Computed values

Cd5Al3 in P4/mmm (on the lattice of Ag5Al3) was studied in MS-B86bl, where its electronic DOS in a window of about ±0.2 eV centered on the Fermi energy equals 0.374 states/eV per atom.